Computed values

Crystal, Space group, Method, Logarithmic mean energy of the phonons that couple [meV], London penetration depth without defects [nm], Coherence length without defects [nm], Product of λ and the phonons' mean square energy [meV²]
La1 S2 Sc1, R-3m, PBEsol, 18.7, 42, 6602, 169
In1 Li2 Mg1, Fm-3m, PBEsol, 14.7, 35, 5993, 210